Computed values

DFT-r2SCAN predicts that Ca₂ZnIn₃ (Pmm2) (remark: metallic, and in good metals electrons carry most of the heat) has a Pugh ratio (K/G) of 1.43, a longitudinal sound velocity of 3.98 km/s, a transverse wave speed cT of 2.39 km/s, an average sound velocity of 2.65 km/s, a θD of 268 K and a minimum lattice thermal conductivity κ_min of 0.56 W/mK.
r2SCAN+rVV10 predicts that In₃Se₂ (Fdd2) (remark: metallic, and in good metals electrons carry most of the heat) has a Pugh ratio (K/G) of 2.90, a longitudinal sound velocity of 3.02 km/s, a transverse wave speed cT of 1.47 km/s, an average sound velocity of 1.65 km/s, a θD of 167 K and a minimum lattice thermal conductivity κ_min of 0.38 W/mK.
DFT-r2SCAN gives Nb₁₂WO₃₃ (C2) a Pugh ratio (K/G) of 2.49, a longitudinal sound velocity of 7.41 km/s, a transverse wave speed cT of 3.79 km/s, an average sound velocity of 4.25 km/s, a θD of 526 K and a minimum lattice thermal conductivity κ_min of 1.4 W/mK.
DFT-r2SCAN gives ScVGe (P4/nmm) (remark: metallic, and in good metals electrons carry most of the heat) a Pugh ratio (K/G) of 2.35, a longitudinal sound velocity of 5.88 km/s, a transverse wave speed cT of 3.06 km/s, an average sound velocity of 3.42 km/s, a θD of 396 K and a minimum lattice thermal conductivity κ_min of 1.0 W/mK.
DFT-r2SCAN gives Y3Pt4Si4 (Immm) (remark: metallic, and in good metals electrons carry most of the heat) a Pugh ratio (K/G) of 3.30, a longitudinal sound velocity of 4.50 km/s, a transverse wave speed cT of 2.09 km/s, an average sound velocity of 2.35 km/s, a θD of 264 K and a minimum lattice thermal conductivity κ_min of 0.69 W/mK.
DFT-r2SCAN gives TaWMo (I4mm) (remark: metallic, and in good metals electrons carry most of the heat) a Pugh ratio (K/G) of 2.14, a longitudinal sound velocity of 5.28 km/s, a transverse wave speed cT of 2.83 km/s, an average sound velocity of 3.16 km/s, a θD of 371 K and a minimum lattice thermal conductivity κ_min of 0.94 W/mK.
r2SCAN+rVV10 predicts that ZnSnSbAs (I2₁2₁2₁) has a Pugh ratio (K/G) of 1.86, a longitudinal sound velocity of 4.12 km/s, a transverse wave speed cT of 2.31 km/s, an average sound velocity of 2.57 km/s, a θD of 252 K and a minimum lattice thermal conductivity κ_min of 0.53 W/mK.
DFT-r2SCAN predicts that CeRu2CP (Cmcm) (remark: metallic, and in good metals electrons carry most of the heat) has a Pugh ratio (K/G) of 2.26, a longitudinal sound velocity of 5.95 km/s, a transverse wave speed cT of 3.14 km/s, an average sound velocity of 3.51 km/s, a θD of 423 K and a minimum lattice thermal conductivity κ_min of 1.1 W/mK.
DFT-r2SCAN predicts that SrPdZrS3 (P21/m) (remark: metallic, and in good metals electrons carry most of the heat) has a Pugh ratio (K/G) of 3.32, a longitudinal sound velocity of 4.42 km/s, a transverse wave speed cT of 2.05 km/s, an average sound velocity of 2.31 km/s, a θD of 249 K and a minimum lattice thermal conductivity κ_min of 0.62 W/mK.
DFT-r2SCAN gives Mg2NiAu (P4/mmm) (remark: metallic, and in good metals electrons carry most of the heat) a Pugh ratio (K/G) of 2.45, a longitudinal sound velocity of 4.20 km/s, a transverse wave speed cT of 2.16 km/s, an average sound velocity of 2.42 km/s, a θD of 288 K and a minimum lattice thermal conductivity κ_min of 0.76 W/mK.
r2SCAN+rVV10 predicts that C₁₂H₁₈ (P-1) has a Pugh ratio (K/G) of 2.03, a longitudinal sound velocity of 4.21 km/s, a transverse wave speed cT of 2.29 km/s, an average sound velocity of 2.56 km/s, a θD of 388 K and a minimum lattice thermal conductivity κ_min of 1.3 W/mK.
DFT-r2SCAN predicts that cubic antiperovskite Ca₃AuN (remark: metallic, and in good metals electrons carry most of the heat) has a Pugh ratio (K/G) of 1.89, a longitudinal sound velocity of 4.54 km/s, a transverse wave speed cT of 2.53 km/s, an average sound velocity of 2.81 km/s, a θD of 298 K and a minimum lattice thermal conductivity κ_min of 0.68 W/mK.
DFT-r2SCAN gives Ti₃Bi (P2₁/m) (remark: metallic, and in good metals electrons carry most of the heat) a Pugh ratio (K/G) of 2.33, a longitudinal sound velocity of 4.53 km/s, a transverse wave speed cT of 2.37 km/s, an average sound velocity of 2.65 km/s, a θD of 296 K and a minimum lattice thermal conductivity κ_min of 0.73 W/mK.
DFT-r2SCAN predicts that PdTa₄S₈ (P6₃/mmc) (remark: metallic, and in good metals electrons carry most of the heat) has a Pugh ratio (K/G) of 1.94, a longitudinal sound velocity of 4.23 km/s, a transverse wave speed cT of 2.34 km/s, an average sound velocity of 2.60 km/s, a θD of 293 K and a minimum lattice thermal conductivity κ_min of 0.71 W/mK.
DFT-r2SCAN predicts that CrIr₂Pd (R-3m) (remark: metallic, and in good metals electrons carry most of the heat) has a Pugh ratio (K/G) of 1.93, a longitudinal sound velocity of 5.17 km/s, a transverse wave speed cT of 2.86 km/s, an average sound velocity of 3.19 km/s, a θD of 393 K and a minimum lattice thermal conductivity κ_min of 1.0 W/mK.
DFT-r2SCAN gives Ag2AsS3 (Imm2) (remark: metallic, and in good metals electrons carry most of the heat) a Pugh ratio (K/G) of 4.27, a longitudinal sound velocity of 3.77 km/s, a transverse wave speed cT of 1.59 km/s, an average sound velocity of 1.80 km/s, a θD of 190 K and a minimum lattice thermal conductivity κ_min of 0.48 W/mK.
DFT-r2SCAN gives V2RhPd6 (C2/m) (remark: metallic, and in good metals electrons carry most of the heat) a Pugh ratio (K/G) of 2.27, a longitudinal sound velocity of 5.21 km/s, a transverse wave speed cT of 2.75 km/s, an average sound velocity of 3.07 km/s, a θD of 375 K and a minimum lattice thermal conductivity κ_min of 1.0 W/mK.
DFT-r2SCAN gives Y₂ScRhAl₃Ge₂ (Amm2) (remark: metallic, and in good metals electrons carry most of the heat) a Pugh ratio (K/G) of 1.36, a longitudinal sound velocity of 6.16 km/s, a transverse wave speed cT of 3.75 km/s, an average sound velocity of 4.15 km/s, a θD of 463 K and a minimum lattice thermal conductivity κ_min of 1.1 W/mK.
DFT-r2SCAN gives Ba₆Cu₁₁F₃₄ (P-1) a Pugh ratio (K/G) of 2.23, a longitudinal sound velocity of 4.24 km/s, a transverse wave speed cT of 2.25 km/s, an average sound velocity of 2.51 km/s, a θD of 314 K and a minimum lattice thermal conductivity κ_min of 0.86 W/mK.
DFT-r2SCAN gives Nd₂Si₂O₇ (P2₁/c) a Pugh ratio (K/G) of 2.16, a longitudinal sound velocity of 5.69 km/s, a transverse wave speed cT of 3.05 km/s, an average sound velocity of 3.40 km/s, a θD of 437 K and a minimum lattice thermal conductivity κ_min of 1.2 W/mK.
r2SCAN+rVV10 gives TaNb2WSe8 (Imm2) a Pugh ratio (K/G) of 1.68, a longitudinal sound velocity of 3.34 km/s, a transverse wave speed cT of 1.93 km/s, an average sound velocity of 2.14 km/s, a θD of 228 K and a minimum lattice thermal conductivity κ_min of 0.51 W/mK.
DFT-r2SCAN gives Ir₂Al₃ (P-3m1) (remark: metallic, and in good metals electrons carry most of the heat) a Pugh ratio (K/G) of 2.44, a longitudinal sound velocity of 5.37 km/s, a transverse wave speed cT of 2.77 km/s, an average sound velocity of 3.10 km/s, a θD of 370 K and a minimum lattice thermal conductivity κ_min of 0.98 W/mK.
DFT-r2SCAN gives RhZn₂Ga (P2₁/m) (remark: metallic, and in good metals electrons carry most of the heat) a Pugh ratio (K/G) of 2.68, a longitudinal sound velocity of 4.77 km/s, a transverse wave speed cT of 2.38 km/s, an average sound velocity of 2.67 km/s, a θD of 330 K and a minimum lattice thermal conductivity κ_min of 0.91 W/mK.
r2SCAN+rVV10 predicts that Ba₃SbP (P2₁/c) has a Pugh ratio (K/G) of 2.07, a longitudinal sound velocity of 3.10 km/s, a transverse wave speed cT of 1.68 km/s, an average sound velocity of 1.88 km/s, a θD of 164 K and a minimum lattice thermal conductivity κ_min of 0.31 W/mK.